Simulation summary

When Sr3Ti3O6(BO3)2 (space group P-62m) is calculated with DFT-r2SCAN, the net magnetic moment μ is 0.00 μB/atom.
We ran optB86b-vdW on NbOI2Cl (space group C2) and found that its net magnetic moment μ is 0.00 μB/atom.
When CsAsO2 (space group Cc) is calculated with r2SCAN+rVV10, the net magnetic moment μ is 0.00 μB/atom.
When Li2Cd3SiAs4 (space group C2) is calculated with DFT-r2SCAN, the net magnetic moment μ is 0.00 μB/atom.
We ran DFT-r2SCAN on Mg2VN3 (space group Cc) and found that its net magnetic moment μ is 0.00 μB/atom.
When MgZr2I4Cl2 (space group P-3m1) is calculated with r2SCAN+rVV10, the net magnetic moment μ is 0.00 μB/atom.
We ran DFT-r2SCAN on LuIrSi (space group Pnma) and found that its net magnetic moment μ is 0.00 μB/atom.
When Te3O8 (space group C2) is calculated with r2SCAN+rVV10, the net magnetic moment μ is 0.00 μB/atom.
When ScOBr (space group Cmcm) is calculated with r2SCAN+D4, the net magnetic moment μ is 0.00 μB/atom.
When Ba2CuZn (space group R3m) is calculated with DFT-r2SCAN, the net magnetic moment μ is 0.00 μB/atom.
We ran DFT-HSE06 on calcite CaCO3 (space group R-3c) and found that its net magnetic moment μ is 0.00 μB/atom.
We ran r2SCAN+rVV10 on KSr2Cl5 (space group I4/mcm) and found that its net magnetic moment μ is 0.00 μB/atom.